VO(AsO4) [P21/c] | r2SCAN, on the structure from r2SCAN, of the electrons alone, at long wavelengths | refractive index from the r2SCAN meta-GGA 2.045 | r2SCAN birefringence 0.413